First-principles data

CoNiSi2Ti2 (R3m), +2% biaxial strain in the (0001) plane by DFT-PBEsol → energy relative to the unstrained cell 6.603 meV/atom, mean in-plane stress, positive in tension 3.650 GPa
Co5Nb (Cmmm), spins alternating (100) planes by MS-PBEl (remark: doubtful: it includes the strain energy of another functional's geometry) → energy relative to the ferromagnetic start 105.9 meV per Co atom